Calculated properties

In2Ga2SeSTe2, 2D sheet
functional: GGA-PBE
remark: doubtful: the cell and its end members may not have kept one structure
ΔE_mix vs. isostructural 2D InGaSeTe and 2D InGaSTe: -0.617 meV atom⁻¹

In4Ga4SeS3Te4, 2D sheet
functional: PET-MAD-S 1.6 (machine-learned potential)
remark: doubtful: the cell and its end members may not have kept one structure
ΔE_mix vs. isostructural 2D InGaSeTe and 2D InGaSTe: -0.210 meV atom⁻¹

In3Ga3SeS2Te3, 2D sheet
functional: GGA-PBE
remark: doubtful: it includes the strain energy of another functional's geometry
ΔE_mix vs. isostructural 2D InGaSeTe and 2D InGaSTe: -1.894 meV atom⁻¹